Computed values

GeSSe, 2D form, biaxial strain ε_∥ = -2%; PBEsol (remark: doubtful: the k-mesh, or the interpolation on it, may be too coarse); lowest zone-centre optic mode frequency (negative when imaginary) 117.0 cm⁻¹
trigonal NiAl₂ (No. 164); PBE (remark: doubtful: differences from other cells or methods may come from unequal k-meshes, smearings or other settings); lowest zone-centre optic mode frequency (negative when imaginary) 166.8 cm⁻¹
trigonal GaAlAsSb (No. 156); PBE+D3; lowest zone-centre optic mode frequency (negative when imaginary) 46.71 cm⁻¹
tetragonal lead zirconate titanate 50/50 (No. 123); AM05; lowest zone-centre optic mode frequency (negative when imaginary) -219.4 cm⁻¹
TaAsCl, 2D form, uniaxially strained by +3.2% along a shortest lattice vector; PET-MAD-S 1.6 (machine-learned potential); lowest zone-centre optic mode frequency (negative when imaginary) 125.8 cm⁻¹
rutile tin(IV) oxide (No. 136); BLYP; lowest zone-centre optic mode frequency (negative when imaginary) 84.40 cm⁻¹
InGa3N4 (P63mc), +1.12% shear strain between [1-100] and [0001]; PBEsol; lowest zone-centre optic mode frequency (negative when imaginary) 101.0 cm⁻¹
trigonal CrMoN₂ (No. 164); SevenNet-l3i5 (machine-learned potential); lowest zone-centre optic mode frequency (negative when imaginary) 81.46 cm⁻¹